Simulation summary

When MoV2TiO10 [Pc] is calculated with r²SCAN+rVV10, the average volume per atom is 15.0 Å³ per atom.

We ran r2SCAN on In5As3P2 [C2] and found that its E_f is -0.38 eV/atom.